Computed values

gas-phase ligand exchange Co(tmeda)Cl2 + Al(C2H5)3 → Co(tmeda)(C2H5)Cl + Al(C2H5)2Cl, tmeda: tetramethylethylenediamine by ωB97X-D3(BJ) => Co-Cl distance (reacting bond in the first reactant) 2.21 Å, Co-Cl Mayer bond order (reacting bond in the first reactant) 0.85, Hirshfeld charge on the Co in the first reactant 0.26 e, Al-C distance (reacting bond in the second reactant) 1.96 Å, Al-C Mayer bond order (reacting bond in the second reactant) 1.03, Hirshfeld charge on the Al in the second reactant 0.57 e
post-reaction complex of the ligand exchange CoCl2 + AlH(CH3)2 → CoHCl + Al(CH3)2Cl in the gas phase, spin quartet by ωB97X-D3(BJ) => Co-Cl distance (bond that the reaction breaks) 2.31 Å, Co-Cl Mayer bond order (bond that the reaction breaks) 0.56, Al-H distance (bond that the reaction breaks) 4.62 Å, Al-H Mayer bond order (bond that the reaction breaks) 0.00, Co-H distance (bond that the reaction forms) 1.56 Å, Co-H Mayer bond order (bond that the reaction forms) 1.00
prereaction complex for the ligand exchange CoCl2(g) + SiH2I2(g) → CoClI(g) + SiH2ClI(g), spin quartet by ωB97X-D3(BJ) => Co-Cl distance (bond that the reaction breaks) 2.17 Å, Co-Cl Mayer bond order (bond that the reaction breaks) 0.90, Si-I distance (bond that the reaction breaks) 2.43 Å, Si-I Mayer bond order (bond that the reaction breaks) 1.08, Co-I distance (bond that the reaction forms) 2.79 Å, Co-I Mayer bond order (bond that the reaction forms) 0.37